DFT results

Within r2SCAN, a Zn atom (bonded to 4 O; 3.78 Å from the defect) at an O vacancy holding one H (charge +1; as H on metal; the missing O was bonded to 2 Ga and 2 Zn; nearest metals Zn at 1.6 Å, Zn at 1.9 Å, Ga at 3.1 Å, Zn at 3.1 Å and Ga at 3.2 Å) in a-GaZnO (Ga:Zn = 1:1) (remark: such values missed their lab check; a learned potential made the glass; includes a lasting rearrangement of the glass) is found to have a ⁶⁷Zn quadrupolar coupling constant C_Q of 14.3 MHz and an asymmetry ηQ of the quadrupole coupling tensor of 0.51. Within B3LYP-D4/C-PCM, the first transition state in the aqueous cleavage of the Hf-N bond of Hf(NH2)3-NHHf(NH2)3 (a cluster model of a nitrogen-rich nitride of Hf) by H2O2 (keeping its O-O bond) (3 further explicit waters, etchant at 1 mol/L, a path on which the metal first binds the new group; at this point: Hf-O forms) is found to have a length of the Hf–N bond to the leaving group of 2.272 Å, an imag. freq. (abs. value) of 76 1/cm, a Hf···O distance for the bond being formed of 3.346 Å and a ∠(incoming group···central atom–leaving group) of 94 °. Al-doped ferroelectric HfO₂ (Pca21, 6.25% cation substitution, 1.56% of O sites vacant for charge compensation) with dopants filling adjacent (001) cation planes one after another (stress-free Hf₃₀Al₂O₆₃ cell, monodomain, 1 = long axis, 3 = polarization direction with fluorite as the nonpolar reference) was studied in HSE06 (remark: not checked against measurements), where its d33 equals -2.2 pm/V, its d31 equals -7.5 pm/V, its d32 equals -0.6 pm/V, its d15 equals -7.2 pm/V, its d24 equals 5.6 pm/V and its d33,f piezo coefficient of a clamped thin film (c-axis direction) equals -3.85 pm/V. An O atom (bonded to 1 In and 2 Ga; 2.63 Å from the defect) at an O vacancy holding one H (charge +1; as H on metal; the missing O was bonded to 2 In and 2 Ga; nearest metals Ga at 1.9 Å, In at 2.2 Å, Ga at 2.6 Å, In at 2.8 Å and In at 3.5 Å) in a-InGaZnO₄ model prepared by cooling at 270 K/ps was studied in r2SCAN (remark: not checked against measurements; a learned potential made the glass; without the cell's charged background, about 0.2 eV higher per unit of positive charge; with the core hole its sign may differ), where its initial-state O 1s core-level binding energy shift relative to the O average in the defect-free film equals 0.03 eV and its ΔEB(O 1s, initial state) with respect to the same site in the defect-free cell equals 0.12 eV. Within LAK on r2SCAN geometries, an O atom (bonded to 1 In, 1 Ga and 1 Zn at 1.82 to 2.14 Å) in amorphous In-Ga-Zn oxide (In:Ga:Zn = 2:1:1) (defect-free, quenched sample 5) (remark: such values missed their lab check; a learned potential made the glass) is found to have a C_Q (e²qQ/h) of ¹⁷O of 4.05 MHz. Within PBEsol on HSE06 geometries, a vacancy of Y in cubic Y2O3 (Ia-3) (charge -2, spin 1/2, on the Y site with 6 O at a mean 2.28 Å, about C1 symmetry, nucleus: Y with 6 O at 2.20 to 2.37 Å, 2.29 Å from the atom with the most spin) (remark: this charge is never the stable one; the isotropic part lacks core polarization) is found to have a ⁸⁹Y Fermi contact coupling a_iso of 6.29 MHz and an axial component b of the ⁸⁹Y hyperfine tensor (where A∥ = a + 2b) of -0.17 MHz. Within r2SCAN-D4//ωB97X-D3(BJ), the gas-phase dissociative electron attachment e⁻ + Ta(NMe2)2 → Ta(NMe2) + NMe2⁻ (remark: not checked against measurements) is found to have a thermodynamic energy threshold E_thr at 0 K of 3.29 eV. Within r2SCAN+rVV10, one Mo atom on defective free-standing monolayer 1H-MoS₂ (a single V_S in the upper face) under 4% biaxial tension (adatom binding site reached from the lower side) is found to have a Bader charge of Mo of 0.67 e, a local magnetic moment on the Mo atom from Hirshfeld partitioning of 0.00 μ_B, a M_tot of 0 μ_B, a nearest-neighbour Mo–S distance of 2.40 Å and a shortest Mo-Mo distance of 2.43 Å. C interstitial at the asymmetric Σ27 (1 -4 1)/(-11 -4 5) grain boundary in fcc Cu (35.4° misorientation) (MLIP stability rank 1/65 (rank 1 most stable), solute coverage 1.23 atoms/nm²) was studied in PBEsol (remark: not checked against measurements; the solute changed the boundary's structure; includes a gain of the host's own), where its segregation energy relative to the most stable bulk Cu site (negative = bound) equals -0.96 eV. gaseous InBr2(NHMe2) (name: dibromo(dimethylamine)indium) was studied in ωB97M-V//ωB97X-D3(BJ) (remark: not checked against measurements), where its adiabatic electron affinity equals 2.73 eV. A surface F atom (bonded to O of the adsorbate; 1.4 Å above the adsorbate-free surface's top heavy atom) beside reacted atomic O (turned into FO (with F from the slab, on Al)) on (0001) face of alpha-phase Al₂O₃, fluorinated to 15.3 bridging F per nm² (coverage = 0.73/nm2) was studied in r2SCAN+rVV10 (remark: other products may be lower), where its F–O(ads) bond length equals 1.43 Å. I on Ge's site in diamond-cubic Ge (Fd-3m) was studied in HSE06 (remark: a charge may not be stable; this method missed its lab check), where its maximum stable charge state equals 2 e.